Computed values

When Co2ZnB (P-6m2) is calculated with r2SCAN, the elastic shear modulus is 90 GPa and the modulus of elasticity is 232 GPa.

When LuMnO3 (Pnma) is calculated with r2SCAN, the elastic shear modulus is 80 GPa and the modulus of elasticity is 209 GPa.

When Ta2WC3 (P-3m1, No. 164) is calculated with r2SCAN, the elastic shear modulus is 214 GPa and the modulus of elasticity is 535 GPa.

We ran r2SCAN+rVV10 on MgIBr (P3m1, No. 156) and found that its elastic shear modulus is 11 GPa and its modulus of elasticity is 29 GPa.

When CaFeCuAs2 (P3m1, No. 156) is calculated with r2SCAN, the elastic shear modulus is 36 GPa and the modulus of elasticity is 93 GPa.

When CrF3 (P21/c, No. 14) is calculated with r2SCAN+U, the elastic shear modulus is 46 GPa and the modulus of elasticity is 100 GPa.

We ran r2SCAN on wurtzite LiF (P63mc) and found that its elastic shear modulus is 22 GPa and its modulus of elasticity is 58 GPa. Experiment gives LiF (Fm-3m) a Young's modulus of 113 GPa (polycrystal, 298 K). Experiment gives LiF (rock salt, Fm-3m) a shear modulus of 48.98 GPa (298 K, adiabatic, Hill average from single-crystal constants, ultrasonic pulse).

When BaBe5P4 (P-1, No. 2) is calculated with r2SCAN, the elastic shear modulus is 61 GPa and the modulus of elasticity is 146 GPa.

When FePdTeO6 (P312) is calculated with r2SCAN+U, the elastic shear modulus is 63 GPa and the modulus of elasticity is 164 GPa.

When Rh2NbGa (I4/mmm, No. 139) is calculated with PBEsol, the elastic shear modulus is 76 GPa and the modulus of elasticity is 206 GPa.

We ran r2SCAN on AlCr2V4N7 (R-3m, No. 166) (spin-paired calculation) and found that its elastic shear modulus is 238 GPa and its modulus of elasticity is 581 GPa.

We ran r2SCAN on LiMnSe2 (Pbcn, No. 60) and found that its elastic shear modulus is 24 GPa and its modulus of elasticity is 64 GPa.

We ran r2SCAN on TiMn3Si8B48 (P1) and found that its elastic shear modulus is 142 GPa and its modulus of elasticity is 335 GPa.

We ran r2SCAN+U+rVV10 on Fr4MnCl6 (P4/m, No. 83) and found that its elastic shear modulus is 8 GPa and its modulus of elasticity is 20 GPa.

When Co3MnF12 (P-1) is calculated with r2SCAN+U, the elastic shear modulus is 33 GPa and the modulus of elasticity is 74 GPa.

We ran r2SCAN on TiNbFe2Ru2Sn2 (P-4m2, No. 115) and found that its elastic shear modulus is 69 GPa and its modulus of elasticity is 183 GPa.

When CuZnFe4O8 (F-43m, No. 216) is calculated with r2SCAN+U, the elastic shear modulus is 70 GPa and the modulus of elasticity is 186 GPa.

When La2Mo2O7 (I41/a, No. 88) is calculated with r2SCAN+U, the elastic shear modulus is 80 GPa and the modulus of elasticity is 210 GPa.

When Ti21W28C34 (R3, No. 146) is calculated with r2SCAN, the elastic shear modulus is 151.5 GPa and the modulus of elasticity is 389 GPa.

When zinc-blende Ge0.5Si0.5 (F-43m, No. 216) is calculated with r2SCAN+rVV10, the elastic shear modulus is 64 GPa and the modulus of elasticity is 154 GPa.

We ran r2SCAN+rVV10 on KTl2Fe3O6 (P21, No. 4) and found that its elastic shear modulus is 16 GPa and its modulus of elasticity is 43 GPa.

When HfI2Br (C2/m, No. 12) is calculated with r2SCAN, the elastic shear modulus is 7 GPa and the modulus of elasticity is 18 GPa.

We ran r2SCAN on Co4RhGa8 (P4/mmm) and found that its elastic shear modulus is 70 GPa and its modulus of elasticity is 178 GPa.

When MnReN2 (R3m, No. 160) is calculated with r2SCAN, the elastic shear modulus is 95 GPa and the modulus of elasticity is 252 GPa.